DFT results

[r2SCAN] BiSc2O4Br in P4/mmm, (101) surface plane, film thickness 10.8 Å (remark: doubtful: it includes the strain energy of another functional's geometry): surface energy = 0.53 J/m2
[r2SCAN] B1 CaTe, (001) surface plane, film thickness 9.4 Å (remark: doubtful: it includes the strain energy of another functional's geometry): surface energy = 0.34 J/m2
[PBEsol] C49 TiSi2, (001) surface plane, film thickness 10.6 Å (remark: doubtful: it includes the strain energy of another functional's geometry): surface energy = 1.82 J/m2
[SevenNet-0 (machine-learned potential)] GeTiO4 in Cmmm, (100) surface plane, film thickness 13.0 Å: surface energy = 0.46 J/m2
[vdW-DF-cx] InScN2 in C2/m, (010) surface plane, film thickness 8.1 Å (remark: doubtful: it includes the strain energy of another functional's geometry): surface energy = 2.49 J/m2
[MACE-MPA-0 (machine-learned potential)] CdZnO2 in P3m1, (11-20) surface, 5.2 Å film: surface energy = 0.68 J/m2
[PBE] Ti2Hf in C2/m, (110) surface plane, film thickness 5.7 Å (remark: doubtful: it includes the strain energy of another functional's geometry): surface energy = 1.88 J/m2
[SevenNet-l3i5 (machine-learned potential)] Al2LiNaO4 in C2/m, (010) surface plane, film thickness 5.7 Å: surface energy = 1.33 J/m2